Computed values

Calculations on O-doped SiGe (F-43m, 3.7×10²⁰ cm⁻³, 1.56% of Si sites substituted) (ordered alloy, periodic array of neutral dopants, at the undoped r2SCAN lattice, site symmetry 3m) with DFT-r2SCAN (remark: not checked against measurements; another form is close in energy, and other methods may prefer it) yield a mean nearest-neighbor distance of O of 2.287 Å, a shortest nearest-neighbor distance of O of 2.047 Å, a longest nearest-neighbor distance of O of 3.006 Å, a displacement of O from the lattice site of 0.70 Å, a mean nearest-neighbor distance of the replaced atom in the undoped host of 2.402 Å and a mean linear lattice strain if the cell were freed of -0.163 %.
Calculations on O-substituted Si3Ge (P-4m2, 2.08% of Si atoms replaced, dopant density 7.5×10²⁰ cm⁻³) (ordered alloy, periodic array of neutral dopants, site beside 2 Si and 2 Ge, at the undoped r2SCAN lattice, site symmetry mm2) with DFT-r2SCAN (remark: not checked against measurements) yield a mean nearest-neighbor distance of O of 2.390 Å, a shortest nearest-neighbor distance of O of 1.693 Å, a longest nearest-neighbor distance of O of 3.087 Å, a displacement of O from the lattice site of 1.07 Å, a mean nearest-neighbor distance of the replaced atom in the undoped host of 2.379 Å and a mean linear lattice strain if the cell were freed of -0.271 %.
With DFT-r2SCAN, we obtain for O-doped AlSb (F-43m, 5.4×10²⁰ cm⁻³, 3.12% of Sb sites substituted) (periodic array of neutral dopants, at the undoped r2SCAN+rVV10 lattice, site symmetry 3m) (remark: not checked against measurements) a mean nearest-neighbor distance of O of 2.314 Å, a shortest nearest-neighbor distance of O of 1.919 Å, a longest nearest-neighbor distance of O of 3.498 Å, a displacement of O from the lattice site of 0.77 Å, a magnetic moment per dopant of 0.99 μB and a mean nearest-neighbor distance of the replaced atom in the undoped host of 2.667 Å.